Calculated properties

Compound & Symmetry & Functional & DOS near EF (about ±0.4 eV) [states/eV per atom] \\
\hline
monoclinic W2Ti2Te5Se3 & No. 6 & rVV10 & 0.465 \\